harmonic transition-state theory on optB88-vdW//rev-vdW-DF2 run on Zn(C2H5)2* fragmentation step giving Zn(C2H5)* + C2H5* on an Ru(0001) slab (remark: the same calculation in rev-vdW-DF2 missed its lab check on barriers; it probably has a faster way to split; no saddle was found on the path; a reactant or product has no intact minimum) finished: log10 of the backward rate constant in s⁻¹ (300 °C, per site at unit coverages) = 4.1
r2SCAN+rVV10 run on bare anatase TiO2(101), ligand transfer O* + SF4 → O-SF3* + F*, which hands F to a top Ti atom (originally bonded to 5 O), 1.55 nm² supercell (remark: not checked against measurements; no saddle was found; the barrier from the intact adsorbed state is unknown) finished: activation barrier (from the start of the path) = 0.00 eV